* amorphous InGaZnO4, O atom (bonded to 1 In, 1 Ga and 2 Zn; 3.55 Å from the defect) at interstitial H (charge -1; as a hydroxyl; nearest metals Ga at 2.5 Å, Ga at 2.5 Å, Ga at 2.8 Å, Ga at 2.9 Å and In at 3.0 Å): DFT-r2SCAN (remark: not checked against measurements; a learned potential made the glass; metals trap two of the electrons, and in HSE06 such forms are almost never as stable as charge +1; includes a lasting rearrangement of the glass; without the cell's charged background, about 0.2 eV higher per unit of positive charge; with the core hole its sign may differ) initial-state O 1s binding-energy shift (relative to its element's mean in the defect-free film) 0.24 eV, initial-state O 1s binding-energy shift (relative to the same atom without the defect) -0.24 eV
* amorphous indium gallium zinc oxide (In:Ga:Zn = 5:1:6 in atomic ratio) with interstitial hydrogen, 162-atom cell, configuration 2: HSE06 + transition-state theory with r2SCAN prefactors (remark: a learned potential made the glass; the activation energy is too high, to judge by measurements) log10 of the defect's diffusivity in cm²/s (charge +1, at 100 °C) -14.2, log10 of the defect's diffusivity in cm²/s (charge +1, at 200 °C) -11.7, log10 of the defect's diffusivity in cm²/s (charge +1, at 300 °C) -10.1, log10 of the defect's diffusivity in cm²/s (charge +1, at 400 °C) -9.0
* WO3 (space group P21/c), As on W's site: DFT-HSE06 (remark: this charge state isn't settled) distance from the As atom to its nearest neighbour, O (charge +3) 1.64 Å, displacement of the As atom from the lattice site (charge +3) 0.71 Å, distance from the As atom to its nearest neighbour, O (charge +2) 1.67 Å, displacement of the As atom from the lattice site (charge +2) 0.76 Å, distance from the As atom to its nearest neighbour, O (charge -1) 1.71 Å, displacement of the As atom from the lattice site (charge -1) 0.03 Å
* 5-atom copper nucleus on clean θ-TaN(0001) (Ta-terminated), unreacted adsorbed state: RPBE (remark: the same calculation in r2SCAN+rVV10 missed its lab check; a larger cell may hold a lower, longer shape) energy of the heaped or upright form less the flat-lying form 1.15 eV
* freestanding (110)-oriented monoclinic ZrO$_{2}$ (P21/c) thin film with a thickness of 8 cation layers, per face and per 39 Å² cell: 1 O exchanged, each for 2 F: r2SCAN on r2SCAN+rVV10 geometries (remark: not checked against measurements) surface energy (mean of both faces, relative to the crystal and free HF and H2O at 0 K) 0.33 J/m², energy relative to the bulk monoclinic (P21/c) phase and free HF and H2O at 0 K 98.3 meV per cation, energy change from the bare film (per O replaced by 2 F, taking up HF and giving off H2O, negative if favorable) -2.802 eV, magnitude of the difference between its faces' vacuum levels 0.00 eV
* gas-phase dissociation SiMe3(CF3)⁺ → SiMe2(CF3)⁺ + CH3: ωB97M-V//ωB97X-D3(BJ) (remark: not checked against measurements) dissociation energy at 0 K 1.45 eV
* single rhodium adatom on the clean (001) face of tetragonal W$_{2}$N isostructural with β-Mo$_{2}$N: rev-vdW-DF2 (remark: the same calculation in r2SCAN+rVV10 missed its lab check on metal adatoms; the surface is metastable, as it has a lower form) adsorption energy from the free atom (negative if bound) -6.084 eV
* gas-phase dissociative ionization e⁻ + Sr(C5Me5)2 → Sr(C5Me5)⁺ + C5Me5 + 2 e⁻: B2GP-PLYP-D3(BJ)//ωB97X-D3(BJ) (remark: not checked against measurements) thermochemical threshold energy at 0 K 8.22 eV
* aqueous-phase C$_{7}$H$_{5}$O$_{2}$⁻, singlet; ligand, in any protonation state: benzoate: B3LYP-D4/C-PCM with 12 explicit outer waters mean number of hydrogen bonds donated to the outer waters 0.0, mean number of hydrogen bonds accepted from the outer waters 4
* bare ruthenium(0001), reaction [C2H5O]* + Hf(MeCp)2Me(OMe) → Me* + [C2H5O]Hf(MeCp)2(OMe) (Hf(MeCp)2Me(OMe) = methoxo(methyl)bis(methylcyclopentadienyl)hafnium) at a full inhibitor layer of ethanol (bound by EtOH → C2H5O* + ½ H2; 5.7 per nm²), less one molecule per cell,, simulation cell cross-section 1.57 nm²: r2SCAN+rVV10 (remark: not checked against measurements) reaction energy (from the separated reactants to the adsorbed products) -0.58 eV
* gaseous WH4, name: tungsten tetrahydride: binary-encounter-Bethe (BEB) theory on Hartree-Fock orbitals with an ωB97M-V threshold (remark: not checked against measurements; Hartree-Fock's electronic state may differ from DFT's) electron-impact ionization rate coefficient (Maxwellian electrons, kT = 2 eV) 2.8e-16 m³/s, electron-impact ionization rate coefficient (Maxwellian electrons, kT = 3 eV) 2.1e-15 m³/s, electron-impact ionization rate coefficient (Maxwellian electrons, kT = 5 eV) 1.3e-14 m³/s, electron-impact ionization rate coefficient (Maxwellian electrons, kT = 10 eV) 6e-14 m³/s
* butanal adsorbed on bare Cu2O(111), 0.81 intact molecules per nm²: RPBE-D3//r2SCAN+rVV10 adsorption energy (negative if bound) -1.20 eV
* the gas-phase dissociative ionization e⁻ + RhCp(CO)(PMe3) → Rh(CO)(PMe3) + Cp⁺ + 2 e⁻: r2SCAN-D4//ωB97X-D3(BJ) (remark: not checked against measurements) thermochemical threshold energy at 0 K 12.03 eV
* interstitial H in amorphous In-Zn oxide (In:Zn = 1:3), 153-atom sample no. 6: DD-PBE0 (remark: a learned potential made the glass; the activation energy is too high, to judge by measurements) long-range migration barrier from the deepest site (charge +1) 1.55 eV
* amorphous phase of In-Ga-Zn-O with 2:1:2 cation stoichiometry, In atom (neighbours O at 2.09, 2.12, 2.13, 2.21, 2.23 and 2.46 Å; nearest metal Zn at 2.88 Å; 5.36 Å from the defect) at an O vacancy holding one H (charge 0; as H on metal; the missing O was bonded to 2 In and 1 Ga; nearest metals Ga at 1.6 Å, In at 1.8 Å, In at 3.2 Å, Ga at 3.2 Å and Zn at 3.5 Å): LAK on r2SCAN geometries (remark: a learned potential made the glass; this form is never the stable one in HSE06) net s spin on the atom (in its PAW sphere) 0.002 electrons, net p spin on the atom (in its PAW sphere) 0.001 electrons, net d spin on the atom (in its PAW sphere) 0.001 electrons
* molybdenum disilicide (MoSi$_{2}$) (space group I4/mmm), platinum atom occupying a molybdenum lattice site, chemical potentials bounded by the elemental phases or spontaneous vacancy formation, competing compounds not considered: DFT-r2SCAN (remark: not checked against measurements; may not be converged with the cell's size) solution energy (Mo-rich, Pt from bulk Pt) 2.19 eV, solution energy (Si-rich, Pt from bulk Pt) 0.78 eV